First-principles data

With HSE, we obtain for tetragonal Sr2GeO4 [I4/mmm, No. 139] a mean atomic volume of 13 Å3/atom.
Calculations on YHCl [R-3m] with r2SCAN+rVV10 yield a mean atomic volume of 18 Å3/atom.
Calculations on orthorhombic Tl2Ni3S4 [Fmmm, No. 69] with r²SCAN yield a magnetization M of 0.0 μB per atom.
With r²SCAN, we obtain for tetragonal MgSn4O2(BO3)2 [P-4, No. 81] a calculated Kane energy at the minimum direct band gap of 0.32 eV.
Calculations on InSb3Te2 [P-3m1] with r2SCAN+rVV10 yield a mean atomic volume of 30 Å3/atom.
Calculations on cubic Sr2RhPtH6 [Fm-3m, No. 225] with GGA-PBEsol yield a density of 7.43 g/cm3 and a DOS(E_F) of 0.14 per eV per atom.
Calculations on AgBiSeBr2 [Cmcm] with HSE yield a calculated direct gap E_g^dir of 1.30 eV.
Calculations on orthorhombic Ba4Ti3O10 [Fmm2, No. 42] with r²SCAN yield a mean atomic volume of 14 Å3/atom.
Calculations on cubic PtCdSb [F-43m, No. 216] with isotropic Eliashberg theory in PBEsol yield a superconducting T_c within the isotropic approximation to Eliashberg theory of 0.2 K.
Calculations on tetragonal ScAu4 [I4/m, No. 87] with r²SCAN yield a mean atomic volume of 18 Å3/atom.
With r2SCAN+rVV10, we obtain for tetradymite (Bi2Te2S) [R-3m] (remark: without LO-TO splitting) an ω_max(Γ) of 203 cm⁻¹.
With HSE, we obtain for rhombohedral RbAsTe2 [R-3m, No. 166] a calculated band-gap energy of 1.2 eV.